DFT results

lisiguangite (BiCuPtS3), temperature: 300, mass of: S, mass: 156.0; Boltzmann equation in r²SCAN+rVV10, with S's mass set to 156; r2SCAN Boltzmann-transport lattice thermal conductivity κ_lat at 300 K, averaged over x, y and z, with the mass of one element artificially changed: 2.21 W/(m·K); maximum directional κ_L at 300 K from the r2SCAN phonon Boltzmann transport equation with one element's mass modified: 2.71 W/(m·K); κ_lat along the lowest-conductivity axis (T = 300 K, BTE, r²SCAN, mass of one atomic species changed): 1.74 W/(m·K); r2SCAN-BTE phonon thermal conductivity anisotropy factor (highest/lowest direction) at 300 K after changing the atomic mass of one element: 1.55; r2SCAN BTE isotope-pure κ_ph at T = 300 K, averaged over directions, with one element assigned a different mass: 2.23 W/(m·K); mean phonon Γ/ω at 300 K (r2SCAN BTE, atomic mass of one species altered): 1.13 %